Calculated properties

We ran PBE on RbNa7Co2O6 in C2/m and found that its mass per unit volume is 2.96 g/cm^3, its energy relative to competing phases is 5 meV atom⁻¹ and its E_coh is 3.51 eV per atom.

We ran HSE06 on barium orthotitanate in Ama2 and found that its computed minimum direct energy gap is 5.40 eV.